formula	space group	system	theory	strain energy [meV atom⁻¹]	shear stress component [GPa]
ScInSi2O7	C2	+2.25% shear strain between [010] and [001]	SevenNet-l3i5 (machine-learned potential)	1.595	1.873